Simulation summary

Crystal, Space group, Theory, Bulk modulus B0 [GPa]
Ba2LaYPd4, Pm, r²SCAN, 50
Ta8Nb8InSe6S, P4mm, r2SCAN+rVV10, 106